{"formula": "WC", "sg": "P-6m2", "case": "WC-type structure, in uniaxial strain normal to (0001), lateral lattice held", "xc": "r²SCAN", "remark": "past the first instability in r2SCAN", "strain energy at 33% tensile strain [meV atom⁻¹]": 1799.6}
{"formula": "Si2V", "sg": "P6_222", "case": "C40 structure, (0001)[01-10] shear, all other stress components relaxed", "xc": "r²SCAN", "elastic strain energy per atom at a shear strain of 1.4% [meV atom⁻¹]": 1.1, "elastic strain energy per atom at a shear strain of 3.5% [meV atom⁻¹]": 7.0, "elastic strain energy per atom at a shear strain of 7% [meV atom⁻¹]": 27.7, "elastic strain energy per atom at a shear strain of 10.5% [meV atom⁻¹]": 61.9, "elastic strain energy per atom at a shear strain of 14% [meV atom⁻¹]": 108.6, "elastic strain energy per atom at a shear strain of 17.5% [meV atom⁻¹]": 166.1}
{"formula": "InP", "sg": "F-43m", "case": "ordered alloy with Mg on 1 of 8 In sites, neutral In7MgP8 cell of symmetry F-43m, in shear on (111) along [11-2], other stresses relaxed", "xc": "r²SCAN", "elastic strain energy per atom at a shear strain of 1.4% [meV atom⁻¹]": 0.3, "elastic strain energy per atom at a shear strain of 3.5% [meV atom⁻¹]": 1.8, "elastic strain energy per atom at a shear strain of 7% [meV atom⁻¹]": 7.1, "elastic strain energy per atom at a shear strain of 10.5% [meV atom⁻¹]": 15.7, "elastic strain energy per atom at a shear strain of 14% [meV atom⁻¹]": 27.5, "elastic strain energy per atom at a shear strain of 17.5% [meV atom⁻¹]": 41.9}
{"formula": "PtSi", "sg": "Pnma", "case": "MnP-type phase, lattice parameters b < a < c, shear deformation in the (101)[010] system with relaxation of the other stresses", "xc": "r²SCAN", "remark": "in r2SCAN the structure is unstable, or nearly so, even before it's strained", "elastic strain energy per atom at a shear strain of 1.4% [meV atom⁻¹]": 0.6, "elastic strain energy per atom at a shear strain of 3.5% [meV atom⁻¹]": 3.8, "elastic strain energy per atom at a shear strain of 7% [meV atom⁻¹]": 14.7, "elastic strain energy per atom at a shear strain of 10.5% [meV atom⁻¹]": 31.0, "elastic strain energy per atom at a shear strain of 12.2% [meV atom⁻¹]": 40.7, "elastic strain energy per atom at a shear strain of 14% [meV atom⁻¹]": 50.9}
{"formula": "AlNi", "sg": "Pm-3m", "case": "uniaxial strain εzz, z ⊥ (110), εxx = εyy = εxy = 0", "xc": "r²SCAN", "strain energy at 1.2% tensile strain [meV atom⁻¹]": 1.6, "strain energy at 3% tensile strain [meV atom⁻¹]": 10.0, "strain energy at 6% tensile strain [meV atom⁻¹]": 37.3, "strain energy at 9% tensile strain [meV atom⁻¹]": 78.4}